DFT-r2SCAN gives Sc7HfMo12O48 (space group P1) a formation energy per atom of -2.65 eV atom⁻¹.
DFT-r2SCAN gives Sc15HfW16N48 (space group P1) a cell volume per atom of 11.6 A^3/atom.
DFT-r2SCAN gives Mg4Zn12SeS15 (space group R3m) a formation energy per atom of -1.13 eV atom⁻¹.
DFT-r2SCAN predicts that Ti2CuSi2 (space group P4/mbm) has a bulk modulus B of 153 GPa.
G0W0 from r2SCAN (with r2SCAN's spin-orbit coupling added) gives double perovskite Ca3WO6 a calculated direct QP gap (G₀W₀+SOC) of 5.45 eV and a calculated difference between the direct and fundamental band gaps (G0W0+SOC) of 0.22 eV.
DFT-r2SCAN predicts that Ni5Si2 (space group P4/mmm) has a cell volume per atom of 11.1 A^3/atom.
r2SCAN+rVV10 predicts that MgCdZn2S4 (space group I-4) has a modulus of elasticity in shear of 25 GPa and a modulus of elasticity of 67 GPa.
DFT-r2SCAN gives Y3Al3Cr2O12 (space group Ia-3d) a formation energy per atom of -3.35 eV atom⁻¹.
r2SCAN+rVV10 gives In31OsTe16S32 (space group Cm) a calculated VBM–CBM gap of 0.77 eV.
r2SCAN+rVV10 gives KNaTe (space group Pnma) a net magnetic moment μ of 0.00 μB/atom.
DFT-HSE06 gives AgAsO3 (space group R-3) a calculated VBM–CBM gap of 2.21 eV.
DFT-r2SCAN predicts that Tb2Ta2C3 (space group C2/m) has a formation energy per atom of -0.60 eV atom⁻¹.